Computed values

enol-form hfacH on a clean Pt(111) surface, coverage 0.94 per nm², intact by r2SCAN+rVV10 → shortest C(adsorbate)-Pt(surface) bond length 2.11 Å, shortest O(adsorbate)-Pt(surface) bond length 2.09 Å, largest adsorption-induced change in C-O bond length 0.131 Å, largest change in C-C bond length on adsorption 0.065 Å, largest adsorption-induced change in O-H bond length -0.011 Å